| formula | space group | system | theory | remark | isotropic ¹¹⁹Sn hyperfine coupling a [MHz] | axial ¹¹⁹Sn hyperfine coupling b (A∥ = a + 2b) [MHz] |
|---|---|---|---|---|---|---|
| rutile SnO2 | P42/mnm | Mo on Sn's site, charge 0, spin 1, about C2h symmetry, nucleus: Sn with 6 O at 2.06 to 2.07 Å, 3.72 Å from the atom with the most spin, mean of 2 alike | r2SCAN on HSE06 geometries | the isotropic part lacks core polarization | -113 | -2.31 |